## magnesium orthovanadate (Mg3V2O8) (space group Cmce), Ti at the Mg position (site 2 of 2), 1/6 substitution
LDA+U results
net spin magnetic moment per cell: 2 μB
largest atomic spin magnetic moment: 0.913 μB

## strontium thiogallate (SrGa2S4) (space group Cccm), As at the S position (site 1 of 2), 1/32 substitution
r2SCAN meta-GGA results
net spin magnetic moment per cell: 1 μB
largest atomic spin magnetic moment: 0.410 μB

## Sc5SiS5 (space group C2/m), neutral missing Sc atom (site 3 of 3), 44-atom cell, μ_i = μ_i(pure element)
HSE06 hybrid DFT results
remark: doubtful: it includes the strain energy of another functional's geometry
E_form: 4.1 eV

## K2CuNbSe4 (space group Fddd)
r2SCAN meta-GGA results
volume: 29 Å^3/atom